Simulation summary

r2SCAN+U predicts that triclinic MnSc₂VO₆ in P1, No. 1 has a ratio of bulk modulus to shear modulus of 2.33, a longitudinal elastic wave velocity (vl) of 7.88 km s⁻¹, a transverse speed of sound of 4.12 km s⁻¹, a Debye velocity of 4.61 km s⁻¹, a θ_Debye of 614 K and a minimum lattice thermal conductivity κ_min of 1.8 W/m-K.